Simulation summary

Within optB86b-vdW, TaS₂ in C2/m, no. 12 is found to have a heat of formation of -1.1 eV atom⁻¹. In the lab, TaS2 (phase not stated) shows a formation enthalpy of -354 kJ/mol (298.15 K).
Within an optimally tuned hybrid (PBE-based, with a spin-orbit correction), mullite-type Al₄Bi₂O₉ is found to have a theoretical difference between the minimum direct gap and the fundamental gap with the optimally tuned hybrid functional of 0.00 eV.
Within r2SCAN, RbBrF6 in R-3m is found to have a heat of formation of -1.6 eV atom⁻¹.
SnNa₂OTe in Immm, no. 71 (gap: own, wavelength: 589, thickness: 500) was studied in r2SCAN with independent particles and r2SCAN's gap, where its polarization anisotropy of the absorption onset equals 0.37 eV, its absorption coefficient at 589 nm equals 16.61 per μm, its maximum theoretical power conversion efficiency (PCE) of a solar absorber layer 500 nm thick equals 8.8 % and its ion-clamped dielectric constant within the independent-particle approximation (IPA) equals 11.12.
SnZnSrSe₄ in I222, no. 23 was studied in r2SCAN+rVV10, where its average volume per atom equals 28 Å3/atom.
Within optB86b-vdW, HgB4N4 in P-6m2 is found to have a theoretical density of 3.43 g/cm3 and a decomposition energy ΔEd (compound minus competing phases) of 63 meV/atom.
CuAgLi₂Te₂ in Pmc2₁, no. 26 was studied in HSE06, where its theoretical direct band gap equals 1.57 eV.
Within r2SCAN+rVV10, fcc Sn is found to have a total magnetic moment per atom of 0.0 Bohr magnetons per atom.